Within PBEsol + non-self-consistent spin-orbit coupling on rescaled r2SCAN geometries, a free-standing 0.87 nm thick (0001) film of TaSi2 (space group P6222) (4 atomic layers, 300 K, current along [10-10]) (remark: not checked against measurements) is found to have a ballistic conductance per width of 5.88 G₀/nm, a ballistic conductance per cross-sectional area of 0.523 ×10¹⁵ S/m², a ratio to the bulk's ballistic conductance per area of 1.46 and a ratio to the bulk's conductivity (at the same constant relaxation time) of 1.14.
Within RPBE on r2SCAN+rVV10 geometries, a shorted capacitor of polar (Pca21) ZrO2 (001) between Ti-ended TiN(111) electrodes (8 cation planes thick, rock-salt TiN strained to fit the film, abrupt single-domain model, polarization counted from cubic fluorite, with 1/2 N added for each outermost cation at its top interface) (remark: not checked against measurements; a band edge is near the Fermi level in r2SCAN+rVV10, so carriers may spill into the film; electrons in the film probably pin an interface's barrier) is found to have a difference between the polarities in the two interfaces' mean electron barrier (polarized up minus down) of 0.10 eV.